First-principles data

When Cs2LaGaCl6 (space group Fm-3m) is calculated with r2SCAN+rVV10 shifted to the HSE06 gap, the refractive index at long wavelengths is 1.75, the electronic permittivity is 3.08, the refractive index at 589 nm is 1.80, the Abbe number is 25, the onset of direct absorption at 1 per μm is 4.33 eV and the theoretical onset above band gap is 0.17 eV. We ran r2SCAN+rVV10 shifted to the HSE06 gap on C12H10CuN4O4 (space group P2_1/c) and found that its refractive index at long wavelengths is 1.82, its electronic permittivity is 3.30, its refractive index at 589 nm is 1.87, its birefringence at long wavelengths is 0.288, its birefringence at 589 nm is 0.322 and its Abbe number is 21. When PaYKS4 (space group Imma) is calculated with r2SCAN+rVV10 shifted to the HSE06 gap, the refractive index at long wavelengths is 2.12, the electronic permittivity is 4.47, the refractive index at 589 nm is 2.22, the birefringence at long wavelengths is 0.067, the birefringence at 589 nm is 0.200 and the onset of direct absorption at 1 per μm is 1.90 eV. When ScRh2PdB (space group P4/mmm) is calculated with r²SCAN, the interband ε2 (0.5 eV) is 11, the interband ε2 (0.75 eV) is 17, the interband ε2 (1 eV) is 22, the interband ε2 (1.25 eV) is 29, the interband ε2 (1.5 eV) is 34 and the interband ε2 (2 eV) is 39. We ran r²SCAN on AlHfIr2 (space group P4/mmm) and found that its colour CIELAB (L*) is 72, its colour CIELAB (a*) is 5, its colour CIELAB (b*) is 2 and its colour CIELAB (C*) is 5. We ran r2SCAN+U+rVV10 on MnLiRbCl4 (space group P2_1/m) and found that its mean Bader basin volume (Rb) is 27.7 Å³, its mean Bader basin volume (Li) is 3.4 Å³, its mean Bader basin volume (Mn) is 12.5 Å³ and its mean Bader basin volume (Cl) is 31.4 Å³. When Pt2B (space group Fm-3m) is calculated with r²SCAN, the theoretical band gap is 0.00 eV. When UEu2SrO6 (space group P2_1/c) is calculated with r²SCAN, the sizes of spin moments (with spin-orbit coupling, Eu) is 6.34 μB, the sizes of spin moments (with spin-orbit coupling, U) is 0.76 μB and the net spin moment (with spin-orbit coupling) is 13.90 μB per formula unit. We ran r2SCAN+rVV10 on AuAgBaSiTe4 (space group C2) and found that its hole mass (at 14° from the normal to the bc plane) is 0.35 m_e, its hole mass (at 14° from c) is 0.68 m_e and its hole mass (along b) is 0.73 m_e. We ran r²SCAN on Ag4Au4Sb (space group I4/mmm) and found that its permittivity at 633 nm (ε1) is -17 and its permittivity at 633 nm (ε2) is 18. We ran r²SCAN on AuRh2Y5 (space group I4/mcm) and found that its net spin moment (with spin-orbit coupling) is 0.48 μB per formula unit. When the 119Sn Mössbauer spectrum of Au4Ga3Sn3 (space group P3m1) is calculated with r²SCAN, the mean isomer shift against CaSnO3 or SnO2 is 2.34 mm/s. We ran r²SCAN on Rh6Hf2C (space group Fm-3m) and found that its nearest neighbours (Rh–C) is 2.02 Å and its nearest neighbours (Hf–Rh) is 2.82 Å. We ran r²SCAN on CdCu2Nd2 (space group P4/mbm) and found that its electrons per atom (filled shells, Nd 5d) is 2.6, its band centre from the Fermi level (filled shells, Nd 5d) is -1.93 eV, its electrons per atom (filled shells, Cu 3d) is 9.7, its band centre from the Fermi level (filled shells, Cu 3d) is -3.34 eV, its electrons per atom (filled shells, Cd 4d) is 9.9 and its band centre from the Fermi level (filled shells, Cd 4d) is -8.83 eV. When MoZrB3 (space group Cmcm) is calculated with r²SCAN, the colour CIELAB (L*) is 79, the colour CIELAB (a*) is 2, the colour CIELAB (b*) is 5 and the colour CIELAB (C*) is 6. When CdNaRb2Cl5 (space group Cmc2_1) is calculated with r2SCAN+rVV10, the volume is 28.1 Å³/atom. When Pa3NaRb4Se8 (space group R-3m) is calculated with r2SCAN+rVV10, the magnetic moment is 0.00 μB/atom. When PaMnSe3 (space group Cmcm) is calculated with r²SCAN, the mean Bader charge (Mn) is 1.18 e, the mean Bader charge (Pa) is 2.06 e and the mean Bader charge (Se) is -1.08 e. When HfCu2BaSe4 (space group I222) is calculated with r2SCAN+rVV10, the band centre from the valence band top (filled shells, Se 4p) is -3.17 eV. When ZnSc3O (space group C2/m) is calculated with r²SCAN, the mean Bader charge (Sc) is 1.16 e, the mean Bader charge (Zn) is -1.98 e and the mean Bader charge (O) is -1.51 e. When Sc2BaSi3O10 (space group P2_1/m) is calculated with GW (G0W0@r2SCAN), the theoretical least direct gap is 8.36 eV, the quasiparticle weight at valence top is 0.79, the quasiparticle weight at conduction bottom is 0.80, the theoretical band gap with spin-orbit coupling is 8.31 eV and the theoretical least direct gap with spin-orbit coupling is 8.36 eV. We ran r²SCAN on ZrTiCuIn (space group P4mm) and found that its field gradient Vzz (In) is -8.67 ×10²¹ V/m², its field gradient's asymmetry (In) is 0.00, its quadrupole coupling size (In) is 162 MHz and its highest NQR line (In) is 27.0 MHz. We ran r²SCAN on In3Rh2Ti2 (space group R-3m) and found that its states at the Fermi level per eV per atom of its element (Ti 3d) is 0.76, its states at the Fermi level per eV per atom of its element (Rh 4d) is 0.35, its states at the Fermi level per eV per atom of its element (In 5s) is 0.11 and its states at the Fermi level per eV per atom of its element (In 5p) is 0.22. When In2Cu9La3 (space group Immm) is calculated with r²SCAN, the states at the Fermi level per eV per atom of its element (La 5d) is 0.95, the states at the Fermi level per eV per atom of its element (La 4f) is 0.11, the states at the Fermi level per eV per atom of its element (Cu 3d) is 0.095, the states at the Fermi level per eV per atom of its element (In 5s) is 0.051 and the states at the Fermi level per eV per atom of its element (In 5p) is 0.72.